compound; symmetry; system; functional; remark; result
ZnInGaO₄; No. 160; point defect Sc_Ga, modeled as ordered, uncharged defects at 1E20/cm³; r2SCAN + T-matrix and Boltzmann transport; "this method missed its lab check; the real, disordered material conducts heat much less well"; average phonon-defect relaxation rate 1/τ at 1.5 THz, mass mismatch only 0.066 ns⁻¹
3C-SiC; F-43m; Cl on C's site, charge +2, 1 unpaired electron, no free-carrier scattering, 1e20 defects/cm³; HSE06 (partly with r2SCAN force constants) + T-matrix and Boltzmann transport; "the same calculation in r2SCAN missed its lab check on dopants that give free carriers; leaves out scattering by the defect's spin or reorientation; from a small supercell, whose images affect the defect strongly"; "average phonon-defect relaxation rate 1/τ at 2 THz, mass mismatch only 0.048 ns⁻¹; average phonon-defect relaxation rate 1/τ at 3 THz, mass mismatch only 0.27 ns⁻¹; average phonon-defect relaxation rate 1/τ at 4 THz, mass mismatch only 1.0 ns⁻¹; average phonon-defect relaxation rate 1/τ at 6 THz, mass mismatch only 8.7 ns⁻¹; average phonon-defect relaxation rate 1/τ at 8 THz, mass mismatch only 44 ns⁻¹; average phonon-defect relaxation rate 1/τ at 12 THz, mass mismatch only 22 ns⁻¹"
beta-Ga2O3; C2/m; Se on O's site, threefold (two octahedral Ga neighbors) O site, charge +2, Se relaxed off the site, no free-carrier scattering, 1e20 defects/cm³; PBEsol (partly with r2SCAN force constants) + T-matrix and Boltzmann transport; the same calculation in r2SCAN missed its lab check on dopants that give free carriers; "average phonon-defect relaxation rate 1/τ at 1.5 THz, mass mismatch only 0.45 ns⁻¹; average phonon-defect relaxation rate 1/τ at 2 THz, mass mismatch only 2.1 ns⁻¹; average phonon-defect relaxation rate 1/τ at 3 THz, mass mismatch only 31 ns⁻¹; average phonon-defect relaxation rate 1/τ at 4 THz, mass mismatch only 26 ns⁻¹; average phonon-defect relaxation rate 1/τ at 6 THz, mass mismatch only 26 ns⁻¹"
zinc-blende ZnTe; -; point defect Sn_Te, charge state -2, free-carrier scattering neglected, defect concentration 1 × 10²⁰ cm⁻³; r2SCAN + T-matrix and Boltzmann transport; "this method missed its lab check on dopants that give free carriers; the change in the bonds probably reaches beyond the atoms calculated"; "average phonon-defect relaxation rate 1/τ at 0.5 THz, mass mismatch only 0.00044 ns⁻¹; average phonon-defect relaxation rate 1/τ at 1 THz, mass mismatch only 0.011 ns⁻¹; average phonon-defect relaxation rate 1/τ at 1.5 THz, mass mismatch only 0.12 ns⁻¹; average phonon-defect relaxation rate 1/τ at 2 THz, mass mismatch only 0.18 ns⁻¹"
zinc-blende InP; F-43m; As on In's site, charge +1, 1 unpaired electron, no free-carrier scattering, 1e20 defects/cm³; PBEsol (partly with r2SCAN force constants) + T-matrix and Boltzmann transport; "the same calculation in r2SCAN missed its lab check on dopants that give free carriers; leaves out scattering by the defect's spin or reorientation; from a small supercell, whose images affect the defect strongly"; "average phonon-defect relaxation rate 1/τ at 0.5 THz, mass mismatch only 0.0072 ns⁻¹; average phonon-defect relaxation rate 1/τ at 1 THz, mass mismatch only 0.16 ns⁻¹; average phonon-defect relaxation rate 1/τ at 1.5 THz, mass mismatch only 1.7 ns⁻¹; average phonon-defect relaxation rate 1/τ at 2 THz, mass mismatch only 13 ns⁻¹; average phonon-defect relaxation rate 1/τ at 3 THz, mass mismatch only 11 ns⁻¹"
MgO; No. 225; point defect Re_Mg, charge state +2, 3 unpaired electrons, free-carrier scattering neglected, defect concentration 1 × 10²⁰ cm⁻³; PBEsol (partly with r2SCAN force constants) + T-matrix and Boltzmann transport; "the same calculation in r2SCAN missed its lab check on dopants that give free carriers; leaves out scattering by the defect's spin or reorientation"; "average phonon-defect relaxation rate 1/τ at 2 THz, mass mismatch only 12 ns⁻¹; average phonon-defect relaxation rate 1/τ at 3 THz, mass mismatch only 500 ns⁻¹; average phonon-defect relaxation rate 1/τ at 4 THz, mass mismatch only 170 ns⁻¹; average phonon-defect relaxation rate 1/τ at 6 THz, mass mismatch only 45 ns⁻¹; average phonon-defect relaxation rate 1/τ at 8 THz, mass mismatch only 25 ns⁻¹; average phonon-defect relaxation rate 1/τ at 12 THz, mass mismatch only 20 ns⁻¹"
cubic diamond (C); -; point defect W_C, off-centre W configuration, q = +2, n_def = 1 × 10^20 cm^-3, phonon–electron scattering omitted; r2SCAN + T-matrix and Boltzmann transport; this method missed its lab check on dopants that give free carriers; "average phonon-defect relaxation rate 1/τ at 4 THz, mass mismatch only 26 ns⁻¹; average phonon-defect relaxation rate 1/τ at 6 THz, mass mismatch only 1400 ns⁻¹; average phonon-defect relaxation rate 1/τ at 8 THz, mass mismatch only 240 ns⁻¹; average phonon-defect relaxation rate 1/τ at 12 THz, mass mismatch only 75 ns⁻¹; average phonon-defect relaxation rate 1/τ at 16 THz, mass mismatch only 54 ns⁻¹; average phonon-defect relaxation rate 1/τ at 24 THz, mass mismatch only 76 ns⁻¹"
wurtzite ZnO; -; point defect B_O, q = +3, B relaxed off-site to a vacancy–interstitial-like geometry, no electron–phonon scattering, defect density 1e20 cm⁻³; HSE06 (partly with r2SCAN force constants) + T-matrix and Boltzmann transport; "the same calculation in r2SCAN missed its lab check on dopants that give free carriers; from a small supercell, whose images affect the defect strongly; the longest shear waves are probably too slow; the force constants are rough"; "average phonon-defect relaxation rate 1/τ at 0.5 THz, mass mismatch only 6.6e-05 ns⁻¹; average phonon-defect relaxation rate 1/τ at 1 THz, mass mismatch only 0.00093 ns⁻¹"
baddeleyite-type HfO₂; -; point defect P_O, threefold-coordinated O site, charge state +1, P relaxed off-site into an interstitial–vacancy-like configuration, free-carrier scattering neglected, defect concentration 1×10²⁰ cm⁻³; PBEsol (partly with r2SCAN force constants) + T-matrix and Boltzmann transport; "the same calculation in r2SCAN missed its lab check on dopants that give free carriers; the host's anharmonic force constants fit less well than usual"; "average phonon-defect relaxation rate 1/τ at 1.5 THz, mass mismatch only 0.0098 ns⁻¹; average phonon-defect relaxation rate 1/τ at 2 THz, mass mismatch only 0.031 ns⁻¹; average phonon-defect relaxation rate 1/τ at 3 THz, mass mismatch only 0.27 ns⁻¹; average phonon-defect relaxation rate 1/τ at 4 THz, mass mismatch only 2.7 ns⁻¹; average phonon-defect relaxation rate 1/τ at 6 THz, mass mismatch only 15 ns⁻¹; average phonon-defect relaxation rate 1/τ at 8 THz, mass mismatch only 28 ns⁻¹"
rutile GeO2; P42/mnm; C on O's site, charge -1, 1 unpaired electron, no free-carrier scattering, 1e20 defects/cm³; r2SCAN + T-matrix and Boltzmann transport; "this method missed its lab check on dopants that give free carriers; leaves out scattering by the defect's spin or reorientation"; "average phonon-defect relaxation rate 1/τ at 1.5 THz, mass mismatch only 0.00045 ns⁻¹; average phonon-defect relaxation rate 1/τ at 2 THz, mass mismatch only 0.0014 ns⁻¹; average phonon-defect relaxation rate 1/τ at 3 THz, mass mismatch only 0.0062 ns⁻¹; average phonon-defect relaxation rate 1/τ at 4 THz, mass mismatch only 0.017 ns⁻¹; average phonon-defect relaxation rate 1/τ at 6 THz, mass mismatch only 0.12 ns⁻¹; average phonon-defect relaxation rate 1/τ at 8 THz, mass mismatch only 0.78 ns⁻¹"
zinc-blende GaP; -; point defect Cr_Ga, charge state -1, 4 unpaired electrons, free-carrier scattering neglected, defect concentration 1 × 10²⁰ cm⁻³; r2SCAN + T-matrix and Boltzmann transport; "this method missed its lab check on dopants that give free carriers; leaves out scattering by the defect's spin or reorientation; rough, as its electronic state depends on the k-points"; "average phonon-defect relaxation rate 1/τ at 0.5 THz, mass mismatch only 0.00059 ns⁻¹; average phonon-defect relaxation rate 1/τ at 1 THz, mass mismatch only 0.010 ns⁻¹; average phonon-defect relaxation rate 1/τ at 1.5 THz, mass mismatch only 0.063 ns⁻¹; average phonon-defect relaxation rate 1/τ at 2 THz, mass mismatch only 0.27 ns⁻¹; average phonon-defect relaxation rate 1/τ at 3 THz, mass mismatch only 3.9 ns⁻¹"
AlSb; F-43m; Fe on Al's site, neutral, 5 unpaired electrons, 1e20 defects/cm³; r2SCAN + T-matrix and Boltzmann transport; "this method missed its lab check; leaves out scattering by the defect's spin or reorientation"; "average phonon-defect relaxation rate 1/τ at 0.5 THz, mass mismatch only 0.0039 ns⁻¹; average phonon-defect relaxation rate 1/τ at 1 THz, mass mismatch only 0.086 ns⁻¹; average phonon-defect relaxation rate 1/τ at 1.5 THz, mass mismatch only 1.1 ns⁻¹; average phonon-defect relaxation rate 1/τ at 2 THz, mass mismatch only 4.9 ns⁻¹; average phonon-defect relaxation rate 1/τ at 3 THz, mass mismatch only 3.5 ns⁻¹"